r²SCAN predicts that a Ga atom (bonded to 4 O; 3.52 Å from the defect) at interstitial H (charge +1; as a hydroxyl; nearest metals Zn at 2.5 Å, Ga at 2.5 Å, In at 2.6 Å, In at 3.4 Å and In at 3.4 Å) in InGaZnO₄ (amorphous) (remark: not checked against measurements; a learned potential made the glass; without the cell's charged background, about 0.2 eV higher per unit of positive charge; with the core hole its sign may differ) has an initial-state Ga 1s core-level binding energy shift relative to the Ga average in the defect-free film of 0.18 eV and an initial-state contribution to the Ga 1s binding energy shift, referenced to the same atom with no defect present of 0.11 eV.

r²SCAN gives a Ga atom (bonded to 4 O; to 5 O without the defect; 2.28 Å from the defect) at an O vacancy (charge +2; the missing O was bonded to 3 Ga; nearest metals Ga at 1.8 Å, Ga at 2.1 Å, Ga at 2.3 Å, In at 2.8 Å and Ga at 3.3 Å) in amorphous mixed oxide of indium, gallium and zinc in the atomic proportions 1:4:1 (remark: not checked against measurements; a learned potential made the glass; includes a lasting rearrangement of the glass; without the cell's charged background, about 0.2 eV higher per unit of positive charge; with the core hole its sign may differ) an initial-state Ga 1s core-level binding energy shift relative to the Ga average in the defect-free film of 0.22 eV and an initial-state contribution to the Ga 1s binding energy shift, referenced to the same atom with no defect present of 0.56 eV.

r²SCAN predicts that a Ga atom (bonded to 4 O; to 5 O without the defect; 3.41 Å from the defect) at an O vacancy (charge 0; the missing O was bonded to 3 Ga; nearest metals Ga at 1.3 Å, Ga at 1.8 Å, Ga at 1.9 Å, Ga at 3.2 Å and Ga at 3.4 Å) in Ga₂O₃ (amorphous) (remark: not checked against measurements; a learned potential made the glass; includes a lasting rearrangement of the glass; with the core hole its sign may differ) has an initial-state Ga 1s core-level binding energy shift relative to the Ga average in the defect-free film of 0.12 eV and an initial-state contribution to the Ga 1s binding energy shift, referenced to the same atom with no defect present of 0.24 eV.

r²SCAN gives a Ga atom (bonded to 4 O; 3.63 Å from the defect) at an O vacancy holding two H (charge 0; as two H on metals; the missing O was bonded to 3 In and 1 Zn; nearest metals In at 2.0 Å, In at 2.2 Å, In at 2.3 Å, Zn at 3.1 Å and Ga at 3.6 Å) in amorphous In-Ga-Zn oxide (In:Ga:Zn = 2:1:1) (remark: not checked against measurements; a learned potential made the glass; with the core hole its sign may differ) an initial-state Ga 1s core-level binding energy shift relative to the Ga average in the defect-free film of -0.07 eV and an initial-state contribution to the Ga 1s binding energy shift, referenced to the same atom with no defect present of -0.13 eV.

r²SCAN predicts that a Ga atom (bonded to 4 O; 3.20 Å from the defect) at interstitial H (charge -1; as H on metal; nearest metals Zn at 1.7 Å, Ga at 1.8 Å, In at 2.6 Å, Ga at 3.2 Å and Zn at 3.2 Å) in amorphous mixed oxide of indium, gallium and zinc in the atomic proportions 3:1:2 (remark: not checked against measurements; a learned potential made the glass; usually not the lowest form at this charge; without the cell's charged background, about 0.2 eV higher per unit of positive charge; with the core hole its sign may differ) has an initial-state Ga 1s core-level binding energy shift relative to the Ga average in the defect-free film of -0.57 eV and an initial-state contribution to the Ga 1s binding energy shift, referenced to the same atom with no defect present of -0.18 eV.

r²SCAN predicts that a Ga atom (bonded to 4 O; 3.58 Å from the defect) at an O vacancy holding two H (charge 0; as two H on metals; the missing O was bonded to 2 Ga and 1 Zn; nearest metals Ga at 1.7 Å, Zn at 2.0 Å, Ga at 2.0 Å, Ga at 3.1 Å and In at 3.4 Å) in amorphous mixed oxide of indium, gallium and zinc in the atomic proportions 1:3:2 (remark: not checked against measurements; a learned potential made the glass; with the core hole its sign may differ) has an initial-state Ga 1s core-level binding energy shift relative to the Ga average in the defect-free film of 0.22 eV and an initial-state contribution to the Ga 1s binding energy shift, referenced to the same atom with no defect present of -0.03 eV.

r²SCAN predicts that a Ga atom (neighbours O at 1.85, 1.86 and 1.86 Å; H at 1.53 Å; nearest metal Ga at 2.94 Å; 1.53 Å from the defect) at interstitial H (charge -1; as H on metal; nearest metals Ga at 1.5 Å, Ga at 2.1 Å, In at 2.8 Å, Ga at 2.8 Å and In at 2.9 Å) in a-In-Ga-O (cation ratio In:Ga = 1:2) (remark: not checked against measurements; a learned potential made the glass; usually not the lowest form at this charge; without the cell's charged background, about 0.2 eV higher per unit of positive charge; with the core hole its sign may differ) has an initial-state Ga 1s core-level binding energy shift relative to the Ga average in the defect-free film of -0.28 eV and an initial-state contribution to the Ga 1s binding energy shift, referenced to the same atom with no defect present of -0.43 eV.

r²SCAN gives a Ga atom (with a share of the trapped electrons; neighbours O at 1.84, 1.87 and 1.89 Å; nearest metal In at 2.83 Å; 1.77 Å from the defect) at an O vacancy (charge 0; the missing O was bonded to 2 In and 2 Ga; nearest metals Ga at 1.8 Å, In at 1.9 Å, Ga at 2.2 Å, In at 2.7 Å and Ga at 3.3 Å) in a-In-Ga-O (cation ratio In:Ga = 3:1) (remark: not checked against measurements; a learned potential made the glass; it may ionize in a larger cell; with the core hole its sign may differ) an initial-state Ga 1s core-level binding energy shift relative to the Ga average in the defect-free film of -0.29 eV and an initial-state contribution to the Ga 1s binding energy shift, referenced to the same atom with no defect present of -0.02 eV.